DFT results

PBEsol on r²SCAN geometries run on V on Ta's site in amorphous TaC, mean over sites (remark: not checked against measurements; a learned potential made the glass) finished: substitution energy relative to bulk V and bulk Ta = 0.49 eV
r²SCAN-D4/SMD//B3LYP-D4 run on aqueous cleavage of the Ge-Ge bond of Ge(GeH3)(OH)2-GeH3 (a cluster model of germanium) by two HF, associative mechanism, 3 additional explicit waters, preformed etchant complex at 1 mol/L (remark: this method missed its lab check) finished: ΔG of the reactant complex vs. separated reactants (25 °C) = 9.5 kJ/mol, free energy of the product complex with respect to the isolated reactants at 25 °C = -1.0 kJ/mol
RPBE on rescaled r²SCAN geometries run on WSi2 in I4/mmm, S trapped at a vacancy of W, S next to 5 Si, including the vacancy's formation, S taken from H2S with release of H2, removed W referred to the pure element (remark: not checked against measurements; vacancy energies converge slowly with the cell's size in this crystal) finished: solution energy without ZPE correction = 5.20 eV, solution energy including r2SCAN zero-point energy = 5.12 eV
DFT-r2SCAN run on amorphous indium zinc oxide with an atomic In:Zn ratio of 1:2, Zn atom (with a share of the trapped electrons; neighbours O at 1.98, 2.03 and 2.04 Å; nearest metal Zn at 2.35 Å; 2.24 Å from the defect) at interstitial H (charge -1; as a hydroxyl; nearest metals Zn at 2.2 Å, In at 2.5 Å, Zn at 2.5 Å, Zn at 2.6 Å and Zn at 2.7 Å) (remark: a learned potential made the glass; it may ionize in a larger cell; metals trap two of the electrons, and in HSE06 such forms are almost never as stable as charge +1; includes a lasting rearrangement of the glass) finished: change in s-orbital occupation in the atomic sphere relative to the same atom in the defect-free structure = 0.06